DFT results

Within ωB97M-V/SMD//B3LYP-D4 with no outer waters, As(OH)<sub>2</sub>(H<sub>2</sub>O)⁺ (aq) (TPY-3 geometry, singlet spin state) is found to have an E<sub>HOMO</sub> of -11.713 eV, a lowest virtual orbital energy ε<sub>L</sub> (possibly a diffuse state) of 0.592 eV, an implicit solvation energy of -382.5 kJ mol⁻¹ and a dipole moment in the center-of-mass frame of 5.82 D.

Within r²SCAN+rVV10, the band of the umbrella of CH3 bonded to O (mixed with the scissor of CH2 bonded to two C; 3 modes per cell) at the reacting site after the step O-H* + Si(nPr)(OMe)3 → O-Si(nPr)(OMe)2* + MeOH on a-SiO<sub>2</sub> (4.1 OH/nm²) (simulation cell of 1.5 nm²) (remark: such values missed their lab check in r2SCAN+rVV10; one small patch, and a learned potential made the glass; the product may have lower forms) is found to have a ν̃_harm of the band's lowest-wavenumber component of 1473 cm-1 and a maximum harmonic wavenumber among the band's modes of 1478 cm-1.

Within harmonic transition-state theory on r²SCAN+rVV10//rev-vdW-DF2, the reaction MoCp(CO)2(NO)* → Mo(CO)2(NO)* + (Cp)* on Mo(110) precovered with 1.1 (Cp) per nm² (A = 1.75 nm²) (remark: the same calculation in rev-vdW-DF2 missed its lab check on clean surfaces' barriers; DFT didn't follow the whole path; may be too fast, as any rise to the separated fragments isn't counted) is found to have a decadic logarithm of the reactive sticking coefficient at 300 °C in the absence of blocking by the layer of 0.0.

Pca2₁ ZrO<sub>2</sub> with 12.5% Nb on cation sites and 6.25% N on anion sites (fully relaxed, one Zr<sub>28</sub>Nb<sub>4</sub>O<sub>60</sub>N<sub>4</sub> SQS, uniform switching through the tetragonal P4_2/nmc structure) was studied in r²SCAN+rVV10 (remark: this method missed its lab check; the tetragonal structure is distorted; real films switch at far lower fields), where its homogeneous-switching coercive field from the path's steepest slope, forward equals 9.2 MV/cm and its intrinsic coercive field from the maximum slope of the switching path, backward equals 10.6 MV/cm.

a free-standing HfO<sub>2</sub> slab (parent phase: polar orthorhombic Pca21, orientation: (101), cation layers: 8) (polar axis along c, under -3% biaxial strain, clean surfaces labeled by the as-cut polarization) was studied in HSE06 on r²SCAN+rVV10 geometries (remark: not checked against measurements; the film left that phase as it relaxed, and what it became depends on the search), where its (E<sub>slab</sub> − N·E<sub>bulk</sub>)/(2A), with E<sub>bulk</sub> at the same strain as the slab equals 1.645 J/m2, its relative energy (unstrained monoclinic P21/c bulk taken as zero) equals 599.7 meV per cation and its vacuum level difference between the polar faces (positive minus negative) equals 0.00 eV.

Within r²SCAN-D4//ωB97X-D3(BJ), gaseous HfCpH (name: (cyclopentadienyl)hydridohafnium) (remark: not checked against measurements; a ground state's spin is unsure; a structure keeps a stray imaginary mode) is found to have an IP_vert of 6.69 eV, an AIE of 6.13 eV, an electron affinity (vertical) of 0.41 eV and an EA (adiabatic) of 0.44 eV.

gaseous SnEtCl3⁻ (doublet, anion of: trichloro(ethyl)tin) was studied in ωB97X-D3(BJ), where its tin–carbon distance (centre to ligand) equals 2.154 Å, its tin–chlorine distance (centre to ligand) equals 2.503 Å, its smallest C–Sn–Cl bond angle equals 94 deg, its largest angle subtended at Sn by C and Cl equals 95 deg, its minimum bond angle θ(Cl–Sn–Cl) equals 119 deg and its max. bond angle Cl-Sn-Cl equals 120 deg.

an isolated B⁰–Pt⁰ atom pair (different orbitals for different spins, lowest state found) was studied in scalar-relativistic r²SCAN, where its net number of unpaired electrons at 0.5 Å equals 1, its net number of unpaired electrons at 0.6 Å equals 1, its net number of unpaired electrons at 0.7 Å equals 1, its net number of unpaired electrons at 0.8 Å equals 1, its net number of unpaired electrons at 0.9 Å equals 1 and its net number of unpaired electrons at 1 Å equals 1.

A free-standing 1.24 nm thick (110) film of CoSi in P2<sub>1</sub>3, no. 198 (24 atomic layers thick, Si termination on both surfaces, each cut 0.58 Å above the underlying Co/Si plane) was studied in PBEsol on rescaled r²SCAN geometries (remark: not checked against measurements), where its E − E<sub>bulk</sub> per atom at 0 K equals 0.254 eV/atom and its (E − E<sub>bulk</sub>)/A at 0 K (A the nominal surface area) equals 2.40 J/m2.

An interstitial C atom (C<sub>i</sub>) in monoclinic Ga<sub>2</sub>O<sub>3</sub> (total magnetic moment 0 μB for q = +2 and 1 μB for q = +1) was studied in HISS (remark: one charge is never the lowest (negative U); such values missed their lab check), where its E(q = +2, R<sub>eq</sub> of q = +1) − E(q = +2, R<sub>eq</sub> of q = +2) equals 1.57 eV, its Huang–Rhys factor in charge state +2, starting from the geometry of charge state +1 equals 33, its effective phonon energy ħΩ in charge state +2, along the +2/+1 configuration coordinate equals 43 meV and its effective phonon energy ħΩ in charge state +1, along the +2/+1 configuration coordinate equals 44 meV.

Br substituting for O (Br<sub>O</sub>) in rutile (TiO<sub>2</sub>) (each chemical potential set to the energy per atom of the pure element) was studied in HSE (remark: not checked against measurements), where its formation energy ΔE<sub>f</sub> with the Fermi level at the center of the bandgap equals 4.02 eV, its favoured charge state with the Fermi energy at the middle of the band gap equals 1 e, its ΔE<sub>f</sub>(q = +1) with the Fermi energy at the VBM equals 2.32 eV and its ΔE<sub>f</sub>(q = 0) with the Fermi energy at the VBM equals 5.54 eV.

gaseous GaBr2 (name: gallium dibromide) was studied in PBE0-D3(BJ)//ωB97X-D3(BJ) (remark: not checked against measurements), where its IP_vert equals 8.88 eV, its AIE equals 7.86 eV, its electron affinity (vertical) equals 2.39 eV, its EA (adiabatic) equals 3.03 eV and its vertical detachment energy of the anion equals 3.52 eV.

Within r²SCAN+rVV10, the reaction [C2H3O2]* + Mo(C6H6)2 → [C2H3O2]Mo(C6H6)* + C6H6 at a full inhibitor layer of acetic acid (bound by AcOH + NH2* → C2H3O2* + NH3; 4.3 per nm²), less one molecule per cell, on amorphous Si3N4 with 4.3 NH2 and 4.3 NH per nm² (1.16 nm² cell) (remark: not checked against measurements; a structure isn't fully relaxed; its edge-sharing tetrahedra may be unusually reactive; one patch of a glass that a learned potential made; the separated products may be too high; the slab has a lower form) is found to have a ΔE, separated reactants → separated products of -0.14 eV.

gaseous Ti(OMe)3⁻ (singlet, anion of: trimethoxotitanium) was studied in ωB97X-D3(BJ) (remark: more diffuse functions might bind the anion more), where its titanium–oxygen distance (centre to ligand) equals 1.851 Å and its bond angle ∠(O–Ti–O) equals 120 deg.

Within ωB97M-V//ωB97X-D3(BJ), electron-impact cracking of CoBr<sub>2</sub> gas to CoBr⁺ + Br + 2e⁻ (remark: not checked against measurements) is found to have a 0 K thermochemical limit for the reaction of 12.09 eV.

Within rev-vdW-DF2, a vacancy of In beside a vacancy of Se in free-standing monolayer InSe (remark: not checked against measurements) is found to have a pair binding energy (> 0 is attractive) for neutral defects of 0.99 eV.

Within r²SCAN+rVV10, SiH2(NHtBu)2 adsorbed on fluorinated α-Al2O3(0001), with 15.3 bridging F per nm² (adsorbed as the whole molecule, 0.73 per square nanometre) (remark: not checked against measurements) is found to have an adsorption energy E<sub>ads</sub> (negative = exothermic) of -0.55 eV.

Within GGA-PBEsol, anatase TiO2 with 1 Bi for Ti and 1 interstitial H in 8 formula units (lowest arrangement found, stress-free, space group P1, the ideal anatase cell's axes a ≤ b) (remark: not checked against measurements; the cell is polar, so this may be a frozen ferroelectric's response; includes local shifts around the defects) is found to have a P<sub>ion</sub> (formal charges) of 7.1 μC/cm2.

Within r²SCAN+rVV10, a free-standing graphene sheet with one Kr atom on it and a V<sub>6</sub> pore (one missing hexagon) whose 6 edge atoms are replaced by O (activated complex for permeation) is found to have a perpendicular distance to the sheet mid-plane of 0.00 Å, a distance to the defect center projected onto the sheet plane of 0.00 Å, a QTAIM charge of Kr of 0.02 e, a distance from the guest Kr to the nearest O atom in the sheet of 2.85 Å, a hole enlargement (displacement away from the guest in the sheet plane, averaged over the nearest atoms) of 0.03 Å and a greatest distance by which a membrane atom is displaced of 0.03 Å.

Within ωB97X-D3(BJ), gaseous AlMe(SMe)⁺ (singlet, cation of: (methanethiolato)(methyl)aluminium) is found to have an Al partial atomic charge (Hirshfeld) of 0.86 e, a Hirshfeld charge of the methyl ligand of 0.03 e and a Hirshfeld charge on the methanethiolato ligand of 0.11 e.

gaseous MoOI3 (10 Pa partial pressure, N<sub>2</sub> buffer gas at 100 Pa) was studied in unimolecular rate theory on PBE0-D3(BJ) (remark: the same calculation in ωB97M-V missed its lab check on main-group rates), where its upper-limit log10 k<sub>tot</sub> (k<sub>tot</sub> in s⁻¹), single-step unimolecular dissociation, all channels, 100 °C equals -13.6, its upper-limit log10 k<sub>tot</sub> (k<sub>tot</sub> in s⁻¹), single-step unimolecular dissociation, all channels, 200 °C equals -8.0, its upper-limit log10 k<sub>tot</sub> (k<sub>tot</sub> in s⁻¹), single-step unimolecular dissociation, all channels, 300 °C equals -4.4, its upper-limit log10 k<sub>tot</sub> (k<sub>tot</sub> in s⁻¹), single-step unimolecular dissociation, all channels, 400 °C equals -2.1 and its temperature at which the upper bound on the total single-step unimolecular decomposition rate constant reaches 0.01 s⁻¹ equals 405 °C.

[Ru(H<sub>2</sub>O)<sub>6</sub>]³⁺ + H<sub>2</sub>PO<sub>4</sub>⁻ ⇌ [Ru(H<sub>2</sub>PO<sub>4</sub>)(H<sub>2</sub>O)<sub>5</sub>]²⁺ + H<sub>2</sub>O in water (ligand, in any protonation state: phosphate) was studied in ωB97M-V/SMD//B3LYP-D4 with 12 explicit outer waters (remark: this method missed its lab check; the method's mean absolute error on like measurements is 1.8 log units), where its log10 of the association constant at 25 °C equals 3.1 and its standard molar Gibbs energy of reaction at 25 °C equals -17.4 kJ mol⁻¹.

ZnCl<sub>2</sub>/Ir(111) was studied in optB88-vdW//rev-vdW-DF2 (remark: the same calculation in rev-vdW-DF2 missed its lab check), where its E<sub>ads</sub> (negative if bound) equals -1.76 eV and its energy of formation from Zn(s), HCl(g) and H<sub>2</sub>(g) equals -2.63 eV.

Within r²SCAN with HSE06 band edges, Re at a substitutional site (Re<sub>Ge</sub>) in Ge (remark: a further charge may be stable; this method missed its lab check) is found to have a max. stable charge state q of 0.00 e and a lowest stable defect charge state of -1 e.

polar orthorhombic (Pca21) ZrO2 with Te on 12.5% of the cation sites (stress-free, one quasi-random Zr28Te4O64 cell) was studied in r²SCAN (remark: not checked against measurements), where its bulk modulus (Voigt–Reuss–Hill average) equals 186 GPa and its Hill shear modulus, G<sub>H</sub> equals 96 GPa.

Vacancy-mediated Al diffusion in Nb<sub>2</sub>N in P-31m, no. 162 (substitutional on the Nb site, paired with V_Nb) was studied in r²SCAN (remark: this method missed its lab check), where its activation energy of diffusion at a fixed vacancy concentration equals 2.96 eV.

Within GGA-PBEsol, polar orthorhombic (Pca21) ZrO2 with Gd on 6.25% of the cation sites, Sc on 6.25% of the cation sites and compensating vacancies on 3.12% of the O sites (stress-free, one quasi-random Zr28Gd2Sc2O62 cell) (remark: not checked against measurements; a more distorted form of the stress-free polar phase is lower) is found to have a bulk modulus (Voigt–Reuss–Hill average) of 201 GPa and a Hill shear modulus, G<sub>H</sub> of 86 GPa.

The initial uptake of tetrakis(dimethylamido)hafnium after the inhibitor (dimethylamino)trimethylsilane (100 Pa; a full layer wherever it stays) on bare Pt(111) versus amorphous HfO2 with 6.7 OH per nm² (precursor at 10 Pa) was studied in transition-state theory on optB88-vdW//r²SCAN+rVV10 (no better than guessing on published processes) (remark: r2SCAN+rVV10 missed its lab check on sticking probabilities; first steps on ideal surfaces, not a film's selectivity; one patch of a glass that a learned potential made; the limits are for a further step that takes 1 s or no time; this approach missed its lab check on selectivity; uptake on HfO2 is rough; uptake on Pt(111) is rough), where its lower bound on the orders of magnitude by which uptake is faster on Pt(111) than on HfO<sub>2</sub> at 150 °C equals -7.1, its lower bound on the orders of magnitude by which uptake is faster on Pt(111) than on HfO<sub>2</sub> at 250 °C equals -5.5, its upper estimate of log10 of the uptake rate on Pt(111) relative to HfO<sub>2</sub> at 150 °C equals 5.8 and its upper estimate of log10 of the uptake rate on Pt(111) relative to HfO<sub>2</sub> at 250 °C equals 4.7.

Within PBE0-D3(BJ), the gas-phase reaction SeHMe → SeMe + H is found to have a bond dissociation energy at 298 K (as an enthalpy) of 305.6 kJ mol⁻¹ and a ΔS of reaction at T = 298 K and p = 1 bar of 101 J/(mol K).

an isolated Sb⁰–Ta⁰ atom pair (different orbitals for different spins, lowest state found) was studied in scalar-relativistic r²SCAN, where its ⟨S^2⟩ at 0.9 Å separation equals 0.00, its ⟨S^2⟩ at 1 Å separation equals 0.00, its ⟨S^2⟩ at 1.1 Å separation equals 2.01, its ⟨S^2⟩ at 1.2 Å separation equals 2.01, its ⟨S^2⟩ at 1.3 Å separation equals 2.15 and its ⟨S^2⟩ at 1.4 Å separation equals 2.26.

Within optB86b-vdW on r²SCAN geometries, vacancy-mediated Mo diffusion in Ta in Im-3m, no. 229 (substitutional on the Ta site, paired with V_Ta) (remark: the same calculation in r2SCAN missed its lab check on differences between solutes) is found to have an activation energy of diffusion with equilibrium vacancies of 4.38 eV and an activation energy of diffusion at a fixed vacancy concentration of 1.19 eV.

Within r²SCAN ΔSCF on HSE06 geometries, an added N atom (bonded to 1 Si at 1.69 Å, 1 Ga at 1.90 Å and 1 In at 2.09 Å; 0.9 Å into the amorphous InGaZnO4 from the interface) at an O vacancy with added N (charge -1; 0.9 Å into the amorphous InGaZnO4 from the interface) in a stack of amorphous InGaZnO<sub>4</sub> capped with amorphous SiO<sub>2</sub> (remark: atoms' shifts narrowly missed their lab check; one small model of the interface) is found to have a N 1s peak position (binding energy, amorphous InGaZnO<sub>4</sub> VBM at zero, calibrated to one experimental peak) of 393.79 eV.